Calculated properties

MgFeRhPt (F-43m), neutral Mg vacancy, 32-atom cell | DFT (PBEsol) | average DOS within approximately ±0.4 eV of the Fermi level: 0.802 states/eV per atom | spin polarization near the Fermi level: -70.96 % | total spin magnetic moment of the cell: 34 μ_B | largest on-site spin moment: 3.303 μ_B
orthorhombic TaMo2VS8 (Imm2, no. 44), neutral sulfur vacancy (Vac(S)) (site 3 of 4), supercell size: 24 atoms | r²SCAN+rVV10 | average DOS within approximately ±0.4 eV of the Fermi level: 0.234 states/eV per atom | spin polarization near the Fermi level: -33.27 % | total spin magnetic moment of the cell: 3.697 μ_B | largest on-site spin moment: 1.228 μ_B
rhombohedral Pd4PtSe8 (R-3m, no. 166) | r2SCAN meta-GGA | average DOS within approximately ±0.4 eV of the Fermi level: 0.367 states/eV per atom
cubic InZnY2 (Fm-3m, no. 225) | DFT-LDA | average DOS within approximately ±0.4 eV of the Fermi level: 0.713 states/eV per atom
monoclinic Sc5SbSe4 (C2/m, no. 12), tellurium substituting for selenium (TeSe) (site 1 of 2), 1/12 substitution | r2SCAN meta-GGA | average DOS within approximately ±0.4 eV of the Fermi level: 0.566 states/eV per atom
hexagonal AgAu5 (P-6m2, no. 187), platinum substituting for silver (PtAg), 1/4 substitution | HSE06 hybrid DFT (remark: doubtful) | average DOS within approximately ±0.4 eV of the Fermi level: 0.281 states/eV per atom
LaPtBN (P4/nmm), Zr substituting for La, 1 in 8 | DFT (PBEsol) | average DOS within approximately ±0.4 eV of the Fermi level: 0.311 states/eV per atom
tetragonal RuMg3 (I4/mmm, no. 139) | r2SCAN meta-GGA | average DOS within approximately ±0.4 eV of the Fermi level: 0.541 states/eV per atom
V5MoFe2 (I4/mmm) | DFT (PBEsol) | average DOS within approximately ±0.4 eV of the Fermi level: 0.806 states/eV per atom
tetragonal AlCu4Y2Ge3 (P-4m2, no. 115) | r²SCAN-L | average DOS within approximately ±0.4 eV of the Fermi level: 0.326 states/eV per atom
tetragonal AlPt3 (I4/mcm, no. 140) | r²SCAN+rVV10 | average DOS within approximately ±0.4 eV of the Fermi level: 0.472 states/eV per atom
tetragonal Co8RhS8 (I4/mmm, no. 139) | r²SCAN+rVV10 | average DOS within approximately ±0.4 eV of the Fermi level: 0.433 states/eV per atom
tetragonal Pt2Pd4Mg2B (I4/mmm, no. 139) | DFT (PBEsol) | average DOS within approximately ±0.4 eV of the Fermi level: 0.509 states/eV per atom | alloy formation enthalpy from the Fm-3m parent compounds Mg2Pt6B and Mg2Pd6B: -12.46 meV/atom
trigonal Al6CuPt3 (P3m1, no. 156), neutral native platinum interstitial (Pt(i)), supercell size: 40 atoms | r2SCAN meta-GGA | average DOS within approximately ±0.4 eV of the Fermi level: 0.175 states/eV per atom
Zr5Ag (P4/mmm), neutral Zr-on-Ag antisite, 24-atom cell | r²SCAN+rVV10 | average DOS within approximately ±0.4 eV of the Fermi level: 1.180 states/eV per atom
Ti3Ta2NbRu6 (P-3m1), neutral Nb-on-Ru antisite (next to 1 Nb, 3 Ta and 4 Ti), 36-atom cell | HISS | average DOS within approximately ±0.4 eV of the Fermi level: 0.302 states/eV per atom
cubic SnGaNi (F-43m, no. 216) | optB86b-vdW | average DOS within approximately ±0.4 eV of the Fermi level: 0.364 states/eV per atom
tetragonal Al3Rh4Ti (P4/mmm, no. 123), neutral titanium antisite on the aluminum site (TiAl) (site 2 of 3), supercell size: 32 atoms | HSE06 hybrid DFT | average DOS within approximately ±0.4 eV of the Fermi level: 0.404 states/eV per atom
Ca2Cu4ZnSi3 (P-4m2) | r2SCAN meta-GGA | average DOS within approximately ±0.4 eV of the Fermi level: 0.373 states/eV per atom
tetragonal Al5Ag (P4/mmm, no. 123), neutral interstitial hydrogen (H(i)), supercell size: 24 atoms | r2SCAN meta-GGA (remark: doubtful) | average DOS within approximately ±0.4 eV of the Fermi level: 0.318 states/eV per atom
tetragonal GaCa5Ge2 (I4/mcm, no. 140), neutral gallium vacancy (VGa), supercell size: 32 atoms | SCAN | average DOS within approximately ±0.4 eV of the Fermi level: 0.535 states/eV per atom
Sr2Pd3ZnSi4 (P-4m2), As substituting for Si (site 2 of 3), 25% As | WC | average DOS within approximately ±0.4 eV of the Fermi level: 0.426 states/eV per atom
tetragonal Rh2MnZr (P4/mmm, no. 123), neutral interstitial boron (B(i)), supercell size: 32 atoms | r2SCAN meta-GGA (remark: not the ground state) | average DOS within approximately ±0.4 eV of the Fermi level: 0.308 states/eV per atom | spin polarization near the Fermi level: -47.62 % | total spin magnetic moment of the cell: 35.93 μ_B | largest on-site spin moment: 4.153 μ_B
TiIrSi (P31m), neutral Ti vacancy, 27-atom cell | BEEF-vdW (remark: doubtful: the average over energy may be far from the value at the Fermi level itself, and can even change the other way) | average DOS within approximately ±0.4 eV of the Fermi level: 0.601 states/eV per atom
WC-type NbN (P-6m2, no. 187), rhenium substituting for niobium (ReNb), 1/18 substitution | r2SCAN meta-GGA | average DOS within approximately ±0.4 eV of the Fermi level: 0.123 states/eV per atom
TiNbW2N4 (Amm2), F substituting for N (next to 2 Nb, 1 Ti and 3 W), 1 in 12 | r²SCAN+rVV10 | average DOS within approximately ±0.4 eV of the Fermi level: 0.257 states/eV per atom
tetragonal Al6Ga2Sr (P4/mmm, no. 123) | WC | average DOS within approximately ±0.4 eV of the Fermi level: 0.413 states/eV per atom
tetragonal Al3InZr12 (P4/mmm, no. 123) | SOGGA | average DOS within approximately ±0.4 eV of the Fermi level: 0.919 states/eV per atom
triclinic RuNb4 (P-1, no. 2), neutral niobium vacancy (VNb) (next to 12 Nb and 2 Ru), supercell size: 35 atoms | vdW-DF2 | average DOS within approximately ±0.4 eV of the Fermi level: 0.896 states/eV per atom
Ti4C2PSe (P-6m2) | DFT-LDA | average DOS within approximately ±0.4 eV of the Fermi level: 0.445 states/eV per atom
hexagonal Ir3LuB2 (P6/mmm, no. 191), scandium substituting for lutetium (ScLu), 1/6 substitution | r²SCAN+SOC | average DOS within approximately ±0.4 eV of the Fermi level: 0.316 states/eV per atom
AuCu3Zn4 (P4/mmm), In substituting for Zn, 1 in 16 | DFT (PBEsol) | average DOS within approximately ±0.4 eV of the Fermi level: 0.250 states/eV per atom